First-principles data

| formula | symmetry | method | result |
|---|---|---|---|
| SrCu9Al4 | I4/mcm | r²SCAN | mean Bader basin volume V_Bader of Sr 18.1 Å^3; mean Bader basin volume V_Bader of Cu 16.2 Å^3; mean Bader basin volume V_Bader of Al 9.3 Å^3 |
| AgBiCl6Cs2 double perovskite | #225 | r²SCAN+rVV10 | Pugh's ductility index (B/G) 2.67; speed of sound (longitudinal) 3.32 km s⁻¹; transverse speed of sound 1.66 km s⁻¹; average elastic wave velocity vm 1.86 km s⁻¹; θD 177 K; κ_min 0.38 W/m·K |
| AlTb2 | #62 | r²SCAN | width of the hyperbolic region 0.00 eV; average interband ε₂ between 800 and 2500 nm 36 |
| Co2IrMo | #38 | r²SCAN | mean atomic volume 12.7 Å^3/atom |
| ErLi3Sc2Se6 | #12 | r²SCAN | mean atomic volume 21.3 Å^3/atom |
| NaCmMo2O8 | #82 | r²SCAN shifted to the HSE06 gap | direct absorption onset at α = 1 μm⁻¹ 4.87 eV; theoretical energy difference ΔE (absorption onset minus band gap) 0.21 eV; direct absorption onset at α = 10 μm⁻¹ 5.06 eV; α_direct at λ = 589 nm 0.00 per μm; η_max of an ideal 0.5 μm thick solar cell (direct transitions only) 0.0 % |
| hcp Eu | P63/mmc | r²SCAN | ħω_p 1.63 eV; RMS Fermi velocity 1.78 ×10⁵ m/s; λ × ρ0 38.4 ×10⁻¹⁶ Ω m²; lowest Drude plasma frequency 1.29 eV; largest principal plasma frequency 1.78 eV; resistivity–mean free path product along the best axis 35.4 ×10⁻¹⁶ Ω m² |
| Ag3AuLa4 | #25 | r²SCAN | formation enthalpy -0.42 eV/atom |
| C5H5ClN2 | #14 | r²SCAN+rVV10 | hole mass 4° off the c-axis 2.7 m0; effective mass of holes in the b direction 3.4 m0; hole effective mass at 4° from the a* axis 27 m0 |
| As4AuLa2Rh3 | #115 | r²SCAN | ħω_p 3.60 eV; RMS Fermi velocity 4.39 ×10⁵ m/s; λ × ρ0 17.8 ×10⁻¹⁶ Ω m²; lowest Drude plasma frequency 2.56 eV; largest principal plasma frequency 4.02 eV; resistivity–mean free path product along the best axis 14.5 ×10⁻¹⁶ Ω m² |
| HfTaW4 | #216 | r²SCAN | unscreened plasma energy of the conduction electrons 5.08 eV; energy of the lowest-lying plasmon 23.19 eV; solar absorptivity of the opaque material 44 %; visible transmittance T_vis at a film thickness of 10 nm 12 %; average interband ε₂ between 800 and 2500 nm 16 |
| CuMgRh | #74 | r²SCAN | Rh 4d partial density of states at the Fermi level per eV per Rh atom 1.23; Cu 3d partial density of states at the Fermi level per eV per Cu atom 0.25 |
| Li3O12PaTi4 | #204 | r²SCAN | mean atomic volume 10.1 Å^3/atom |
| Ge3Ir4SnSr2 | #115 | r²SCAN | worst-axis ρ0λ 71.1 ×10⁻¹⁶ Ω m² |
| rhombohedral Bi2Se3 | #166 | r²SCAN+rVV10 shifted to the HSE06 gap | theoretical energy difference ΔE (absorption onset minus band gap) 0.43 eV; direct absorption onset at α = 10 μm⁻¹ 1.94 eV; α_direct at λ = 589 nm 23 per μm; η_max of an ideal 0.5 μm thick solar cell (direct transitions only) 20.2 % |
| AlCoIrNb | #216 | r²SCAN | magnetic moment at the Nb site 0.13 μB; magnetic moment at the Co site 1.73 μB; magnetic moment at the Ir site 0.20 μB |